Calculated properties

- pristine Cu(111), reaction Ru(EtCp)2 → C14H17Ru* + H* (by C-H scission; Ru(EtCp)2 = bis(ethylcyclopentadienyl)ruthenium) at a full inhibitor layer of imidazole (bound by imidazole → C3H3N2* + ½ H2; 6.1 per nm²), less one molecule per cell,, supercell area of 1.48 nm²: optB88-vdW//r²SCAN+rVV10 (remark: not checked against measurements) transition-state level, with the zero of energy at the separated reactants 1.47 eV, activation barrier from the adsorbed state 2.34 eV, inhibitor-induced shift in transition-state energy (inhibited minus uninhibited surface, each at its best site) 1.30 eV, reaction energy to the adsorbed products, relative to the separated reactants 0.56 eV
- TiN(100) (clean surface), reaction Ru(chd)(CO)3 → C9H7O3Ru* + H* (by C-H scission, on the surface's metal atoms; Ru(chd)(CO)3 = tricarbonyl(1,3-cyclohexadiene)ruthenium) at a full inhibitor layer of aniline (bound by aniline → C6H6N* + ½ H2; 4.5 per nm²), supercell area of 1.78 nm²: optB88-vdW//r²SCAN+rVV10 (remark: not checked against measurements; from a constrained structure, not a true saddle) transition-state level, with the zero of energy at the separated reactants 4.35 eV, activation barrier from the adsorbed state 4.97 eV, inhibitor-induced shift in transition-state energy (inhibited minus uninhibited surface, each at its best site) 4.51 eV
- bare W(110), reaction MoO2(acac)2 → MoO(acac)2* + O* (MoO2(acac)2 = bis(acetylacetonato)dioxomolybdenum) at a full inhibitor layer of (dimethylamino)trimethylsilane (bound by SiMe3(NMe2) → SiC5H14N* + ½ H2; 2.0 per nm²), 1.48 nm² cell: optB88-vdW//r²SCAN+rVV10 (remark: not checked against measurements; the inhibitors move aside, over an unknown barrier) transition-state level, with the zero of energy at the separated reactants -1.62 eV, activation barrier from the adsorbed state 0.86 eV, inhibitor-induced shift in transition-state energy (inhibited minus uninhibited surface, each at its best site) 3.83 eV, reaction energy to the adsorbed products, relative to the separated reactants -3.00 eV
- amorphous HfO2 with 6.7 OH per nm², reaction Hf(NMe2)4 → HfC8H24N4(H)* (in which the surface's O-H bond parts, with what it took from the surface in brackets; Hf(NMe2)4 = tetrakis(dimethylamido)hafnium) at a full inhibitor layer of dichlorodimethylsilane (bound by SiMe2Cl2 + H* → SiC2H6Cl* + HCl; 3.3 per nm²), 1.19 nm² cell: r²SCAN+rVV10 (remark: not checked against measurements; one patch of a glass that a learned potential made) transition-state level, with the zero of energy at the separated reactants 0.07 eV, activation barrier from the adsorbed state 0.82 eV, reaction energy to the adsorbed products, relative to the separated reactants -0.44 eV
- a-SiO2 with a surface OH coverage of 4.1 per nm², reaction O-[C3H9Si]* + GaMe3 → O-GaMe2* + [C3H9Si]Me (GaMe3 = trimethylgallium) at a full inhibitor layer of (dimethylamino)trimethylsilane (bound by SiMe3(NMe2) + H* → SiC3H9* + C2H7N; 2.8 per nm²), supercell area of 1.45 nm²: rev-vdW-DF2//r²SCAN+rVV10 (remark: not checked against measurements; one patch of a glass that a learned potential made; the slab has a lower form) transition-state level, with the zero of energy at the separated reactants 1.78 eV, activation barrier from the adsorbed state 2.18 eV, reaction energy to the adsorbed products, relative to the separated reactants -0.01 eV, net reaction energy with reactants and products at infinite separation 0.33 eV
- pristine Ru(0001), reaction Ru(tmm)(CO)3 → C7H5O3Ru* + H* (by C-H scission; Ru(tmm)(CO)3 = tricarbonyl(trimethylenemethane)ruthenium) at a full inhibitor layer of diethyl sulfide (bound by Et2S → C2H5S* + C2H5*; 2.5 per nm²), supercell area of 1.57 nm²: r²SCAN+rVV10 (remark: not checked against measurements; from a constrained structure, not a true saddle; the inhibitors move aside, over an unknown barrier; the top may be a constrained point on the way into the layer) transition-state level, with the zero of energy at the separated reactants 0.40 eV, inhibitor-induced shift in transition-state energy (inhibited minus uninhibited surface, each at its best site) 4.03 eV